First-principles data

amorphous InGaZnO4 of low density (5.53 g/cm³), O atom (neighbours In at 2.01 Å (which has 5 O), In at 2.08 Å (5 O), In at 2.59 Å (6 O)), defect-free, quenched sample 4, 1 eV broadening, energy scale calibrated to ZnO's measured peak by r2SCAN with half a core hole (remark: such values missed their lab check; a learned potential made the glass) -> E_onset (O K-edge, σ = 0.25 Mb) 530.35 eV, centre of gravity of the oxygen K-edge X-ray absorption spectrum over 528–548 eV 538.15 eV, position of the 1st of 4 absorption peaks at the O K edge 532.3 eV, O K-edge NEXAFS peak energy (2nd peak out of 4) 535.7 eV, O K-edge XANES peak position (peak 3 of 4) 539.0 eV, O K-edge XAS peak position (4th of 4 peaks) 545.4 eV
unmodified RuAl (110) surface, ordered monolayer of the amine C10H6F17N (R-NH2 → RNH2*, R = 1H,1H,2H,2H-perfluorodecyl), 2.66 molecules per nm², 1 per cell by optB88-vdW on rev-vdW-DF2 geometries (remark: not checked against measurements; r2SCAN+rVV10's magnetism here may be an artefact) -> grafting energy per molecule from the vapour onto the ungrafted surface (favourable when negative) -2.21 eV
heavily copper-doped ZnSe (F-43m, 1.4×10²¹ dopant atoms/cm³ on 6.25% of the zinc sites), periodic array of neutral dopants, at the undoped r2SCAN lattice, no spin-orbit coupling by r2SCAN meta-GGA (remark: the same calculation in HSE06 missed its lab check; the band is ill-defined at some k-points) -> upward shift of the absorption onset energy 0.138 eV
Zr solute at the Σ3 (112)[1-10] STGB in fcc Al, substituting for Al 2.9 Å from the boundary plane, one solute atom per 0.78 nm² by r2SCAN meta-GGA (remark: this method missed its lab check; may depend on the cell's size) -> segregation energy relative to a substitutional site in bulk Al (negative = favorable segregation) -0.14 eV
sapphire (Al2O3), Ge_Al-La_Al pair, charge 0, spin 1/2, about C1 symmetry, nucleus: La with 9 O at 2.14 to 2.88 Å, part of the defect, 3.31 Å from the atom with the most spin by PBEsol on HSE06 geometries (remark: this charge is never the stable one) -> Voronoi spin population of the atom 0.003 electrons
elementary step CH3OH* → CH2OH* + H* on Cl-covered Mo(110) with 8.9 preadsorbed Cl atoms per nm², 1.12 nm² cell by RPBE//rev-vdW-DF2 (remark: the layer rearranges into a higher form than its reference, and a lower one may exist; it binds differently on the clean surface) -> ΔE_TS relative to the clean surface (gas-phase reference for both) 1.81 eV
TiSi2 (Fddd, #70), solute Os atoms, rich limits set by the pure elements or spontaneous vacancies, ignoring other compounds by RPBE on r2SCAN geometries (remark: not checked against measurements) -> activation energy for interstitial diffusion at equilibrium under Ti-rich conditions, referenced to the most stable site 2.48 eV, activation energy for interstitial diffusion at equilibrium under Si-rich conditions, referenced to the most stable site 3.98 eV
zinc-blende AlAs (F-43m), Ti migration by the vacancy mechanism, path: the lowest for long-range travel, on Al's site, paired with a vacancy of Al, charge -2 by DFT (PBEsol) (remark: not checked against measurements) -> lowest principal component of the activation elastic dipole tensor, transition state minus the orientation average of the ground state (positive if the crystal expands) -5.6 eV, intermediate principal value of the saddle-point elastic dipole tensor relative to the orientation-averaged ground state (positive = expansive) -2.3 eV, highest principal value of the activation elastic dipole tensor (saddle point minus orientation-averaged ground state, positive for expansion) 2.7 eV
bare Pt(111), ordered monolayer of C6H6O (R-OH → RO* + ½ H2, R = phenyl), 4.28 molecules per nm², 2 per cell by r2SCAN+rVV10 on rev-vdW-DF2 geometries (remark: this kind of calculation missed its lab check; such changes were mostly too negative) -> work function shift ΔΦ on coating -1.35 eV
a shorted capacitor of polar (Pca21) Hf0.5Zr0.5O2 (001) between O-ended RuO2(100) electrodes, 8 cation planes thick, ordered alloy, rutile RuO2 strained to fit the film, abrupt single-domain model, polarization counted from cubic fluorite, with 1/2 O removed and 1/2 F added for each outermost cation at its top interface, polarized away from the top interface, at the interface that the polarization points toward by r2SCAN+rVV10 (remark: not checked against measurements; the film reconstructed here) -> surface density of contacts between the film's Hf and the electrode's O 5.0 per nm², minimum d(Hf–O) across the interface (film Hf, electrode O) 2.03 angstrom, average Hf–O contact length (Hf in the film, O in the electrode) 2.10 angstrom, surface density of contacts between the film's Hf and the electrode's Ru 7.6 per nm², minimum d(Hf–Ru) across the interface (film Hf, electrode Ru) 2.67 angstrom, average Hf–Ru contact length (Hf in the film, Ru in the electrode) 3.32 angstrom
NbSi2 (P6_222, #180), Au_Nb center by r2SCAN meta-GGA (remark: not checked against measurements) -> defect formation energy of dissolved Au, chemical potentials fixed by bulk Au and bulk Nb 3.82 eV
diffusion of the interstitial N along the coincidence interface of NiAl(110) with Si-terminated 3C-SiC(111), matched at 10:14 surface cells, rotated by 10.9°, SiC strained by 1.4% and -0.6% by RPBE (remark: the same calculation in r2SCAN missed its lab check; an idealized interface) -> [001] migration barrier 2.39 eV, [1-10] migration barrier 2.39 eV, lowest-direction migration energy relative to bulk 1.98 eV, migration barrier in the easiest direction minus the bulk's, plus the segregation energy -0.68 eV
Pt(111)/amorphous HfO2/Pt(111) stack, Hf atom (bonded to 6 O at 2.04 to 2.50 Å and 1 N at 2.22 Å; bonded to the added N; 3.0 Å into the amorphous HfO2 from the electrode's outer plane) at interstitial N (0.9 Å outside the electrode's outer plane) in a stack by PBEsol ΔSCF on r2SCAN geometries (remark: atoms' shifts narrowly missed their lab check; one small model of the interface; the stack has a lower, rebuilt form; the shift's zero is unsure by a few tenths of an eV; the frozen core made Hf's shifts 21% too large in test molecules) -> ΔE_B(Hf 4f) relative to the mean E_B 3 to 5.5 Å from the metal in amorphous HfO2 without the defect -0.29 eV, initial-state part of the Hf 4f XPS chemical shift, measured from the mean line position 3–5.5 Å away from the metal in amorphous HfO2 with the defect absent -0.02 eV, final-state relaxation contribution to the Hf 4f BE shift relative to the average for atoms 3 to 5.5 Å from the metal in pristine amorphous HfO2 -0.27 eV
amorphous form of Ga2O3, O atom (bonded to 2 Ga; 2.00 Å from the defect) at interstitial H (charge -1; as a hydroxyl; nearest metals Ga at 2.4 Å, Ga at 2.6 Å, Ga at 3.0 Å, Ga at 3.4 Å and Ga at 3.4 Å) by r2SCAN meta-GGA (remark: such values missed their lab check; a learned potential made the glass; metals trap two of the electrons; includes a lasting rearrangement of the glass) -> oxygen-17 quadrupolar coupling C_Q 4.88 MHz, EFG asymmetry parameter η 0.83
HfZrO4 (Pc, #7), Ta_Hf-V_Zr pair, polar orthorhombic phase, Hf and Zr in alternate (001) planes, charge -1, atom: Zr with 6 O at 2.00 to 2.27 Å, 3.8 Å from the defect by r2SCAN ΔSCF (remark: such values missed their lab check, which had only other elements) -> E_B(Zr 3d) − E_B(Zr 3d, perfect crystal) -0.05 eV, Zr 3d BE shift due to initial-state effects, relative to the perfect lattice -0.05 eV, final-state relaxation contribution to the Zr 3d BE shift from the perfect-lattice value 0.00 eV
unmodified TiN (100) surface, ordered monolayer of the thiol C11H25NS (R-SH → RS* + ½ H2, R = 11-aminoundecyl), 4.48 molecules per nm², 2 per cell by rev-vdW-DF2 (remark: not checked against measurements) -> grafting energy per molecule from the vapour onto the ungrafted surface (favourable when negative) -2.14 eV, energy change per unit area on reaction of the gas with the uncoated surface (negative if energy is released) -9.6 eV/nm², bare-substrate work function 3.19 eV
a-SiO2 (1.4 free OH nm⁻²), etch step (*O)Si(OH)3 + H2O(g) + H2O(g) → *OH + H2O(g) + Si(OH)4(g) (H2O breaking the last Si-O back bond, with a second H2O as the proton's relay; once the site has reacted with 2 H2O), at the Si that starts bonded to O at 1.62, O at 1.62, O at 1.63 and O at 1.64 Å, whose 1.64 Å bond breaks, 1.45 nm² cell by r2SCAN+rVV10 (remark: one patch of a glass that a learned potential made; one site of one small amorphous model; the surface is metastable, as it has a lower form; charges from the smooth valence density) -> q_Bader(reacting Si) at the TS 3.24 e
amorphous Ga-Zn oxide (Ga:Zn = 1:2), O atom (bonded to 2 Ga and 1 Zn at 1.80 to 2.02 Å), defect-free, quenched sample 4 by HSE06 on r2SCAN geometries (remark: such values missed their lab check; a learned potential made the glass) -> oxygen-17 quadrupolar coupling C_Q 5.31 MHz
gas-phase protolysis Mo(CH2CHCH2)Cp(CO)2 + HBr → MoCpBr(CO)2 + CH3CHCH2 by ωB97M-V//ωB97X-D3(BJ) (remark: this method missed its lab check on transition metals' reaction enthalpies) -> ΔH_rxn at 298 K 0.5 kJ mol⁻¹, reaction Gibbs free energy (T = 100 °C, p = 1 bar) -20.3 kJ mol⁻¹, reaction Gibbs free energy (T = 200 °C, p = 1 bar) -25.3 kJ mol⁻¹, reaction Gibbs free energy (T = 300 °C, p = 1 bar) -30.2 kJ mol⁻¹, reaction Gibbs free energy (T = 400 °C, p = 1 bar) -34.8 kJ mol⁻¹
tetragonal SrTiO3 (I4/mcm), vanadium (V, which isn't a vacancy) on Ti's site, net spin 0 μB at charge +1 and 1 μB at charge 0 by HSE06 + one-dimensional multiphonon theory (remark: the carrier changes its orbital on the way; depends on the cell's size; may include a distortion of the host itself; from an extrapolated curve; such values missed their lab check badly, and real capture can be far faster) -> σ_n(T = 300 K) for direct multiphonon capture of an electron at a defect of charge +1 2.6e-14 cm², σ_n(T = 150 K) for direct multiphonon capture of an electron at a defect of charge +1 3.9e-14 cm², σ_n(T = 450 K) for direct multiphonon capture of an electron at a defect of charge +1 2e-14 cm², direct multiphonon electron capture coefficient at 300 K for the defect in charge state +1 3e-07 cm³/s, activation energy of the electron capture cross-section near 300 K, charge state +1 -0.02 eV
bilayer heterojunction with a HfS2 top layer and a polar CuGaP2Se6 bottom layer, √3×√3 on 1×1 cells, rotated by 30°, the polar layer strained to fit, the polar layer's dipole towards HfS2, which lies on its side with the Cu by rev-vdW-DF2 with spin-orbit coupling (remark: not checked against measurements) -> valence band offset (HfS2 VBM minus polar-layer VBM) -0.944 eV, valence band maximum of HfS2 relative to the vacuum level below the polar layer -6.612 eV, conduction band edge difference (HfS2 minus polar layer) -0.679 eV, conduction band minimum of HfS2 relative to the vacuum level below the polar layer -5.499 eV
Ba-doped rock-salt SrO (4 Ba replacing Sr in 16 formula units), one quasi-random cell, stress-free, space group P1, pseudocubic axes a ≤ b ≤ c by PBEsol on r2SCAN+rVV10 geometries (remark: this method missed its lab check) -> ion-clamped dielectric constant in the a direction 3.99, ε_∞ along b 3.99, ε_∞ (E ∥ c) 4.00
bixbyite In2O3, Rh_In center, charge +2, spin 1, on the In site with 6 O at a mean 2.18 Å, about Ci symmetry, nucleus: In with 6 O at 2.10 to 2.39 Å, 3.37 Å from the atom with the most spin, mean of 2 alike by HSE06 hybrid DFT -> quadrupolar coupling constant C_Q of ¹¹⁵In -167 MHz, EFG asymmetry parameter η 0.40, Voronoi spin population of the atom 0.005 electrons, integrated p spin density inside the atomic PAW sphere 0.002 electrons, N_d↑ − N_d↓ in the atom's PAW sphere 0.004 electrons
gas-phase ion-pair formation e⁻ + TiPh(OMe)3 → TiPh(OMe)2⁺ (rearranged) + OCH3⁻ + e⁻ by B2GP-PLYP-D3(BJ)//ωB97X-D3(BJ) (remark: not checked against measurements) -> 0 K thermochemical threshold energy 9.09 eV